{"formula": "Zn3SnGe2Sb2Te2", "sg": "I-4m2, no. 119", "xc": "r2SCAN+rVV10", "mean atomic volume [Å³ per atom]": 28.3}
{"formula": "Sr2Mg3O5", "sg": "C2/m, no. 12", "xc": "r2SCAN", "mean atomic volume [Å³ per atom]": 12.6}
{"formula": "Ca3Ti2VN6", "sg": "P-3m1", "xc": "r2SCAN", "mean atomic volume [Å³ per atom]": 11.3}
{"formula": "Rh3Si", "sg": "Pmma, no. 51", "xc": "r2SCAN", "mean atomic volume [Å³ per atom]": 13.4}